Q: What does r2SCAN give for half-Heusler MnRhSb(1 1 0) (film thickness 10.6 Å)?
A: The density of states within about 0.2 eV of the Fermi level is 0.549 states/eV per atom, the spin polarisation near the Fermi level is 3.38 % and the largest spin moment on one atom is 4.251 μB.

Task: estimate the HSE06 result for Mg6Bi2N(1 1 1) (Fm-3m) (film thickness 15.6 Å).
Answer: density of states within about 0.2 eV of the Fermi level 0.173 states/eV per atom